DFT results

wurtzite GaN, substitutional Os impurity at the Ga site, ground-state configuration in each charge state; DD-r2SCAN (remark: not checked against measurements); relaxation volume (charge 0) 4.1 Å³; slope of the formation energy with tensile biaxial strain in the (001) plane (charge 0) -141 meV/%; slope of the formation energy with tensile strain under uniaxial stress along [100] (charge 0, minimum over orientations) -67 meV/%; slope of the formation energy with tensile strain under uniaxial stress along [100] (charge 0, maximum over orientations) -9 meV/%
monoclinic ZrO2 in P21/c, Nb on Zr's site next to a vacancy of Zr, in its lowest form at each charge; HSE06 (remark: not checked against measurements); relaxation volume (charge -4, Fermi level at the valence band top) 6.6 Å³; relaxation volume (charge -4, Fermi level at the conduction band bottom) 8.9 Å³
4H-SiC in P63mc, Be on Si's site next to P on Si's site, in its lowest form at each charge; DD-r2SCAN (remark: not checked against measurements); relaxation volume (charge 0) -2.7 Å³; slope of the formation energy with tensile biaxial strain in the (001) plane (charge 0) 86 meV/%; slope of the formation energy with tensile strain under uniaxial stress along [100] (charge 0, minimum over orientations) 21 meV/%; slope of the formation energy with tensile strain under uniaxial stress along [100] (charge 0, maximum over orientations) 42 meV/%
diamond cubic Si, Au substitutional next to a Bi substitutional, ground-state configuration in each charge state; HSE06; relaxation volume (charge -1, Fermi level at the valence band top) 18.7 Å³; relaxation volume (charge -1, Fermi level at the conduction band bottom) 21.5 Å³; slope of the formation energy with tensile biaxial strain in the (001) plane (charge -1, Fermi level at the valence band top, minimum over orientations) -182 meV/%; slope of the formation energy with tensile biaxial strain in the (001) plane (charge -1, Fermi level at the valence band top, maximum over orientations) -125 meV/%; slope of the formation energy with tensile strain under uniaxial stress along [110] (charge -1, Fermi level at the valence band top, minimum over orientations) -115 meV/%; slope of the formation energy with tensile strain under uniaxial stress along [110] (charge -1, Fermi level at the valence band top, maximum over orientations) -35 meV/%
wurtzite AlN in No. 186, substitutional Hf impurity at the Al site next to a substitutional Zr impurity at the Al site, ground-state configuration in each charge state; HSE06 (remark: not checked against measurements); relaxation volume (charge 0) 17.5 Å³; slope of the formation energy with tensile biaxial strain in the (001) plane (charge 0) -518 meV/%; slope of the formation energy with tensile strain under uniaxial stress along [100] (charge 0) -184 meV/%
zinc-blende AlAs in F-43m, interstitial B, in the lowest form on its migration path; PBEsol (remark: a rival form or path lies close; not checked against measurements); relaxation volume (charge -1, Fermi level at the valence band top) 14.1 Å³; relaxation volume (charge -1, Fermi level at the conduction band bottom) 17.8 Å³
HfSiO4 in I41/amd, F on O's site next to P on Si's site, in its lowest form at each charge; HSE06 (remark: the pair may not be bound; not checked against measurements); relaxation volume (charge +2, Fermi level at the valence band top) 1.5 Å³; relaxation volume (charge +2, Fermi level at the conduction band bottom) 9.4 Å³; slope of the formation energy with tensile biaxial strain in the (001) plane (charge +2, Fermi level at the valence band top) -43 meV/%; slope of the formation energy with tensile strain under uniaxial stress along [100] (charge +2, Fermi level at the valence band top, minimum over orientations) -50 meV/%; slope of the formation energy with tensile strain under uniaxial stress along [100] (charge +2, Fermi level at the valence band top, maximum over orientations) 10 meV/%
ordered Hf0.5Zr0.5O2 in No. 7, substitutional N impurity at the O site next to a substitutional W impurity at the Hf site, ordered alloy, lowest-energy configuration for each charge state; r²SCAN (remark: not checked against measurements); relaxation volume (charge 0) 1.8 Å³
zinc-blende InP in No. 216, interstitial S atom, lowest-energy state along the hop path; HSE06 (remark: the same calculation in r2SCAN missed its lab check); relaxation volume (charge 0) 21.9 Å³
cubic Y2O3 in No. 206, substitutional Ca impurity at the Y site next to an interstitial H atom, ground-state configuration in each charge state; DD-r2SCAN (remark: not checked against measurements); relaxation volume (charge +1, Fermi level at the valence band top) 6.1 Å³; relaxation volume (charge +1, Fermi level at the conduction band bottom) 10.8 Å³
wurtzite ZnO in No. 186, substitutional Ag impurity at the Zn site next to a substitutional Li impurity at the Zn site, ground-state configuration in each charge state; r²SCAN (remark: the pair may not be bound; not checked against measurements); relaxation volume (charge -2, Fermi level at the valence band top) 2.5 Å³; relaxation volume (charge -2, Fermi level at the conduction band bottom) -0.8 Å³; slope of the formation energy with tensile biaxial strain in the (001) plane (charge -2, Fermi level at the valence band top) -10 meV/%; slope of the formation energy with tensile strain under uniaxial stress along [100] (charge -2, Fermi level at the valence band top, minimum over orientations) -3 meV/%; slope of the formation energy with tensile strain under uniaxial stress along [100] (charge -2, Fermi level at the valence band top, maximum over orientations) -1 meV/%
zinc-blende BN, substitutional Be impurity at the B site next to a substitutional Be impurity at the B site, ground-state configuration in each charge state; DD-r2SCAN (remark: the pair may not be bound; not checked against measurements); relaxation volume (charge -2, Fermi level at the valence band top) 5.8 Å³; relaxation volume (charge -2, Fermi level at the conduction band bottom) 4.6 Å³; slope of the formation energy with tensile biaxial strain in the (001) plane (charge -2, Fermi level at the valence band top, minimum over orientations) -243 meV/%; slope of the formation energy with tensile biaxial strain in the (001) plane (charge -2, Fermi level at the valence band top, maximum over orientations) -219 meV/%; slope of the formation energy with tensile strain under uniaxial stress along [110] (charge -2, Fermi level at the valence band top, minimum over orientations) -123 meV/%; slope of the formation energy with tensile strain under uniaxial stress along [110] (charge -2, Fermi level at the valence band top, maximum over orientations) -103 meV/%
fluorite CaF2, fluorine divacancy, ground-state configuration in each charge state; r²SCAN (remark: not checked against measurements); relaxation volume (charge -1, Fermi level at the valence band top) 8.8 Å³; relaxation volume (charge -1, Fermi level at the conduction band bottom) -2.0 Å³
alpha-Ti in No. 194, Mn-vacancy complex, lowest-energy state along the hop path; PBEsol (remark: a rival form or path lies close; this method missed its lab check); relaxation volume -12.1 Å³
diamond-cubic Ge, Al substitutional next to a S substitutional, ground-state configuration in each charge state; DD-r2SCAN; relaxation volume (charge -1, Fermi level at the valence band top) 3.8 Å³; relaxation volume (charge -1, Fermi level at the conduction band bottom) -3.9 Å³; slope of the formation energy with tensile biaxial strain in the (001) plane (charge -1, Fermi level at the valence band top, minimum over orientations) -32 meV/%; slope of the formation energy with tensile biaxial strain in the (001) plane (charge -1, Fermi level at the valence band top, maximum over orientations) -6 meV/%; slope of the formation energy with tensile strain under uniaxial stress along [110] (charge -1, Fermi level at the valence band top, minimum over orientations) -67 meV/%; slope of the formation energy with tensile strain under uniaxial stress along [110] (charge -1, Fermi level at the valence band top, maximum over orientations) 36 meV/%
monoclinic Ga2O3, substitutional Mg impurity at the Ga site next to a substitutional Sn impurity at the Ga site, ground-state configuration in each charge state; HSE06 (remark: not checked against measurements); relaxation volume (charge +1, Fermi level at the valence band top) 10.0 Å³; relaxation volume (charge +1, Fermi level at the conduction band bottom) 17.4 Å³
α-quartz SiO2 in P3221, S on O's site next to interstitial H, in its lowest form at each charge; DD-r2SCAN (remark: not checked against measurements); relaxation volume (charge -1, Fermi level at the valence band top) 38.2 Å³; relaxation volume (charge -1, Fermi level at the conduction band bottom) 17.5 Å³; slope of the formation energy with tensile biaxial strain in the (001) plane (charge -1, Fermi level at the valence band top) -161 meV/%; slope of the formation energy with tensile strain under uniaxial stress along [100] (charge -1, Fermi level at the valence band top, minimum over orientations) -84 meV/%; slope of the formation energy with tensile strain under uniaxial stress along [100] (charge -1, Fermi level at the valence band top, maximum over orientations) -39 meV/%
face-centered cubic Au, In-vacancy complex, lowest-energy state along the hop path; PBEsol (remark: a rival form or path lies close; this method missed its lab check); relaxation volume -4.0 Å³
W in No. 223, one chlorine atom captured by a single vacancy, energetically most favorable W site, Cl adjacent to 8 W; r²SCAN (remark: rough, from a coarse k-mesh); relaxation volume 0.0 Å³
HfO2 in Pca21, C on O's site next to Ta on Hf's site, in its lowest form at each charge; HSE06 (remark: not checked against measurements); relaxation volume (charge +3, Fermi level at the valence band top) 4.5 Å³; relaxation volume (charge +3, Fermi level at the conduction band bottom) 8.7 Å³; slope of the formation energy with tensile biaxial strain in the (001) plane (charge +3, Fermi level at the valence band top) -97 meV/%; slope of the formation energy with tensile strain under uniaxial stress along [100] (charge +3, Fermi level at the valence band top) -52 meV/%
corundum (Al2O3), substitutional Mg impurity at the Al site next to a substitutional Si impurity at the Al site, ground-state configuration in each charge state; HSEsol (remark: the pair may not be bound; not checked against measurements); relaxation volume (charge -2, Fermi level at the valence band top) 13.3 Å³; relaxation volume (charge -2, Fermi level at the conduction band bottom) -2.6 Å³; slope of the formation energy with tensile biaxial strain in the (001) plane (charge -2, Fermi level at the valence band top) -578 meV/%; slope of the formation energy with tensile strain under uniaxial stress along [100] (charge -2, Fermi level at the valence band top, minimum over orientations) -220 meV/%; slope of the formation energy with tensile strain under uniaxial stress along [100] (charge -2, Fermi level at the valence band top, maximum over orientations) -193 meV/%
zinc-blende ZnS in No. 216, substitutional Sn impurity at the Zn site, ground-state configuration in each charge state; r²SCAN (remark: not checked against measurements); relaxation volume (charge 0) 22.2 Å³; slope of the formation energy with tensile biaxial strain in the (001) plane (charge 0) -88 meV/%; slope of the formation energy with tensile strain under uniaxial stress along [110] (charge 0) -45 meV/%
zinc-blende CdTe in No. 216, substitutional Ge impurity at the Cd site, ground-state configuration in each charge state; r²SCAN (remark: not checked against measurements); relaxation volume (charge +2, Fermi level at the valence band top) 5.1 Å³; relaxation volume (charge +2, Fermi level at the conduction band bottom) 30.6 Å³; slope of the formation energy with tensile biaxial strain in the (001) plane (charge +2, Fermi level at the valence band top) -8 meV/%; slope of the formation energy with tensile strain under uniaxial stress along [110] (charge +2, Fermi level at the valence band top) -4 meV/%
rutile SnO2, substitutional Rh impurity at the Sn site, ground-state configuration in each charge state; DD-r2SCAN (remark: not checked against measurements); relaxation volume (charge -1, Fermi level at the valence band top) -1.7 Å³; relaxation volume (charge -1, Fermi level at the conduction band bottom) -10.3 Å³; slope of the formation energy with tensile biaxial strain in the (001) plane (charge -1, Fermi level at the valence band top) 27 meV/%; slope of the formation energy with tensile strain under uniaxial stress along [100] (charge -1, Fermi level at the valence band top) 5 meV/%
Al in No. 225, interstitial He atom, alternative low-energy site, He coordinated by 4 Al, 1.72 Å from the nearest ideal Al position; r²SCAN (remark: rough, from a coarse k-mesh); relaxation volume 14.5 Å³
bromellite (BeO), substitutional B impurity at the Be site next to a substitutional B impurity at the Be site, ground-state configuration in each charge state; HSE06 (remark: not checked against measurements); relaxation volume (charge 0) 2.3 Å³; slope of the formation energy with tensile biaxial strain in the (001) plane (charge 0) -77 meV/%; slope of the formation energy with tensile strain under uniaxial stress along [100] (charge 0, minimum over orientations) -176 meV/%; slope of the formation energy with tensile strain under uniaxial stress along [100] (charge 0, maximum over orientations) 79 meV/%
rock-salt ZrN in No. 225, substitutional Hf impurity at the Zr site; r²SCAN (remark: not checked against measurements); relaxation volume -0.9 Å³; slope of the formation energy with tensile biaxial strain in the (001) plane 23 meV/%; slope of the formation energy with tensile strain under uniaxial stress along [100] 9 meV/%
bixbyite Sc2O3, substitutional N impurity at the O site next to a substitutional Zr impurity at the Sc site, ground-state configuration in each charge state; DD-r2SCAN (remark: not checked against measurements); relaxation volume (charge +1, Fermi level at the valence band top) 4.2 Å³; relaxation volume (charge +1, Fermi level at the conduction band bottom) 5.6 Å³
zinc-blende GaP in No. 216, substitutional Mg impurity at the Ga site next to a substitutional Si impurity at the Ga site, ground-state configuration in each charge state; HSE06 (remark: not checked against measurements); relaxation volume (charge 0) 2.6 Å³; slope of the formation energy with tensile biaxial strain in the (001) plane (charge 0, minimum over orientations) -25 meV/%; slope of the formation energy with tensile biaxial strain in the (001) plane (charge 0, maximum over orientations) -12 meV/%; slope of the formation energy with tensile strain under uniaxial stress along [110] (charge 0, minimum over orientations) -15 meV/%; slope of the formation energy with tensile strain under uniaxial stress along [110] (charge 0, maximum over orientations) -5 meV/%
tungsten nitride (WN) in No. 221, interstitial Ar atom, energetically most favorable site, Ar dislodges N and takes its place, 4 W and 9 N around Ar, host N moved off regular sites; r²SCAN (remark: rough, from a coarse k-mesh); relaxation volume 16.8 Å³
Ni-Al compound Ni2Al3 in No. 164, interstitial P diffusion, kick-out geometry at rest (P replaces Al, which is ejected), at the highest saddle point of 3D diffusion, nearest neighbours 4 Ni + 5 Al, Al and Ni host atoms relaxed off their sites; r²SCAN (remark: rough, from a coarse k-mesh); relaxation volume 6.7 Å³
ZB GaAs, substitutional Ta impurity at the Ga site, ground-state configuration in each charge state; r²SCAN; relaxation volume (charge +2, Fermi level at the valence band top) 12.4 Å³; relaxation volume (charge +2, Fermi level at the conduction band bottom) 47.9 Å³; slope of the formation energy with tensile biaxial strain in the (001) plane (charge +2, Fermi level at the valence band top) -64 meV/%; slope of the formation energy with tensile strain under uniaxial stress along [110] (charge +2, Fermi level at the valence band top) -32 meV/%